Crystal  System  Functional  Remark  Absolute IR intensity A per cell (E-field perpendicular to the surface) [km/mol]
alpha-cristobalite SiO2 (101) surface carrying 4.9 × 10¹⁴ single silanols/cm²  band of the umbrella of CH3 bonded to C (mixed with the C-C stretch of CH2 bonded to C and Ru; 4 modes per cell) at the reacting site after the step O-H* + Ru(EtCp)(dmpd) → O-Ru(dmpd)* + EtCpH (dmpd = 2,4-dimethylpentadienyl), 1.6 nm² surface cell  PBEsol  not checked against measurements; the product may have lower forms  2.4
Si(100)-(2×1), with one H on each dimer atom  band of the rock of CH3 bonded to C (the 2nd highest in wavenumber of 5 such; 4 modes per cell) at the reacting site after the step Si-H* + Mo(NtBu)2(NMe2)2 → Si-Mo(NtBu)2(NMe2)* + HNMe2, 1.2 nm² cell  PBEsol  not checked against measurements; the product may have lower forms  0.2